DFT results

r²SCAN+rVV10 run on P21/m molybdenum ditelluride (001)/I41/amd yttrium orthovanadate (100) (remark: this method failed a lab check: work of separation) finished: interfacial work of separation = 0.390 J/m²
r²SCAN+rVV10 run on F-43m beryllium selenide (110)/Cmcm CaPtO3(110) finished: interfacial work of separation = 2.16 J/m², minimum interfacial distance = 1.53 Å, interfacial dipole energy = -0.0140 eV